At the r2SCAN level, the complex formed by the O self-interstitial and the O self-interstitial in sapphire (Al2O3) (charge -2, atom: Al with 5 O at 1.79 to 1.88 Å, 1.8 Å from the defect) shows a ground-state Bader charge of Al of 2.49 e and an Al Bader charge variation ΔQ with respect to the perfect lattice of -0.02 e.
At the r²SCAN+rVV10 level, 1T-ZrS2 monolayer, free-standing, with one top-side S point vacancy and one Al atom (landing site for approach from below) shows a Bader charge on the Al atom of 1.03 e, a m_Hirshfeld(Al) of 0.01 μ_B, a total magnetisation of 3 μ_B and a minimum Al–S distance of 2.58 Å.
According to r²SCAN on r²SCAN+rVV10 geometries, a surface Al atom (bonded to 6 Ni and 4 Al, and to O of the adsorbate; 0.1 Å above the adsorbate-free surface's top heavy atom; one of 2 alike) beside reacted CO2 (split into O (on Al and Ni) and CO (on Ni)) on bare NiAl(110) (coverage 1.08 per nm²) (remark: other products may be lower) has a Bader charge on Al in the ground state of 1.82 e and a Bader charge of Al with the core hole (hole charge included) of 0.66 e.
According to r2SCAN, an As antisite on the Al site in cubic AlAs (charge 0, atom: Al with 4 As at 2.45 to 2.46 Å, 4.1 Å from the defect) has a ground-state Bader charge of Al of 2.00 e and an Al Bader charge variation ΔQ with respect to the perfect lattice of 0.01 e.
According to r2SCAN, an extra aluminum atom in phosphosilicate glass with a 1:8 P-to-Si ratio (total charge 0, sample mean over the set of cells) (remark: the glass is a bond-switching model; a saddle is unconfirmed) has a Bader charge of Al at the transition state of migration of 0.99 e, a saddle-point net spin moment for migration of 1 μ_B, a distance from Al to its nearest atom at the transition state of migration of 2.09 Å and a network deformation energy of the glass in the activated state of the diffusion hop of 3.99 eV.
According to r2SCAN, substitutional Al on the Cu site in amorphous Cu50Zr50 (averaged over the different sites) (remark: a learned potential made the glass) has a Bader charge on the Al atom of -0.31 e, a Bader volume of Al of 16.9 Å³, a m_Al of 0.0 μ_B and a shortest Al–X distance (X = any atom) of 2.47 Å.
According to r²SCAN (VASP), Ge-site Al at the (111) ESF in Ge [Fd-3m] (charge state -1) has an aluminum Bader net charge at the nearest site to the fault plane of 1.8 e, a distance from Al on the site closest to the fault plane to its nearest Ge neighbor of 2.453 Å, a distance of the Al atom from its nominal position when occupying the site nearest the fault plane of 0.01 Å, a Bader charge of Al far from the fault of 1.8 e, a shortest Al–Ge bond length far from the fault of 2.451 Å and an Al off-site displacement (far from the fault plane) of 0.00 Å.
According to r2SCAN, Al on Nb's site at the coherent twin boundary on (112) in Nb [Im-3m] (after sliding sideways from the ideal structure) has an aluminum Bader net charge at the nearest site to the fault plane of -0.21 e, a nearest-neighbor distance of Al on the site nearest the fault plane of 2.83 Å, a Bader charge of Al far from the fault of -0.27 e, a nearest-neighbor distance of Al far from the fault of 2.871 Å and a ΔV_rel at a site remote from the fault plane of -2.5 Å³.
According to r²SCAN on r²SCAN+rVV10 geometries, an Al atom (in C3H10AlN; bonded to H and N, and to Co and Si of the surface) of reacted AlH3(NMe3) (split into C3H11AlN (on Co and Si) and H (on Co)) on bare CoSi2(111), ending in a Si-Co-Si trilayer (coverage 0.91 per nm²) (remark: other products may be lower) has a Bader charge on Al in the ground state of 2.09 e, a Bader charge of Al with the core hole (hole charge included) of 1.32 e and a Bader electrons gained by the adsorbate upon core-hole creation (overestimates the charge transfer) of 1.49.
According to r²SCAN on r²SCAN+rVV10 geometries, a surface Al atom (bonded to 3 N and F; 1.8 Å below the adsorbate-free surface's top heavy atom) beside intact adsorbed HfCl4 on AlN(0001), with three F for every four top Al atoms (coverage 1.00 per nm²) (remark: the slab has an unscreened polarization field; a bond of the surface opens) has a Bader charge on Al in the ground state of 2.43 e and a Bader charge of Al with the core hole (hole charge included) of 2.69 e.
At the r2SCAN level, an Al-for-N substitution in TiTaN2 [I41/amd] (alloy with an ordered atomic arrangement) shows a Bader charge on Al of 0.84 e, an Al site moment, m(Al) of 0.0 μ_B, a V_rel of 14.3 Å³, a minimum Al-N distance of 2.13 Å, a minimum Al-Ti distance of 2.27 Å and a minimum Al-Ta distance of 2.39 Å.
According to r²SCAN+rVV10, one Al atom on free-standing graphene with a 21.8° tilt boundary of pentagons and heptagons (where it lands) has a Bader charge on the Al atom of 0.84 e and a minimum Al–C distance of 2.38 Å.
At the r2SCAN level, an Al-for-C substitution in Ti3SiC2 [P63/mmc] shows a Bader charge on Al of -0.24 e, an Al site moment, m(Al) of 0.0 μ_B, a V_rel of 14.2 Å³ and a minimum Al-Ti distance of 2.33 Å.
According to r²SCAN on r²SCAN+rVV10 geometries, an Al atom (bonded to 3 C, and to O of the surface) of intact adsorbed AlMe3 on amorphous SiO2 with 4.1 OH groups/nm² (adsorbed at a surface density of 0.69 × 10¹⁴ per cm²) (remark: one small patch, and a learned potential made the glass; the surface is metastable, as it has a lower form; at best metastable, as a reacted form is lower) has a Bader charge on Al in the ground state of 2.31 e, a Bader charge of Al with the core hole (hole charge included) of 2.42 e and a Bader electrons gained by the adsorbate upon core-hole creation (overestimates the charge transfer) of 0.11.
According to r²SCAN on r²SCAN+rVV10 geometries, an Al atom (bonded to 3 Cl, and to 3 O of the surface) of intact adsorbed AlCl3 on OH-terminated 4H-SiC(0001) (one OH per surface Si atom) (adsorbed at a surface density of 1.02 × 10¹⁴ per cm²) (remark: an idealized termination) has a Bader charge on Al in the ground state of 2.47 e, a Bader charge of Al with the core hole (hole charge included) of 2.70 e and a Bader electrons gained by the adsorbate upon core-hole creation (overestimates the charge transfer) of 0.26.
At the r2SCAN level, an Al atom (bonded to 4 O at 1.75 to 1.92 Å; 2.8 Å from the defect's centre; 3.3 Å into the amorphous Al2O3 from the electrode's outer plane) at an O vacancy (1.9 Å into the amorphous Al2O3 from the electrode's outer plane) in a stack of amorphous Al2O3 sandwiched between TiN(001) electrodes with 5.2 additional O atoms/nm² (remark: one small model of the interface; the stack has a lower, rebuilt form) shows a Bader charge on Al in the ground state of 2.57 e and an occupancy gain of the atom carrying the core hole (states within about ±1 eV of E_F) of 0.00.